Simulation summary

At the r2SCAN+rVV10 level, an In-for-Sn substitution (In_Sn) in tin disulfide (SnS₂) (I4₁/amd, No. 141) (1/8 substitution) (remark: doubtful: it includes the strain energy of another functional's geometry) shows a substitution energy of 0.72 eV.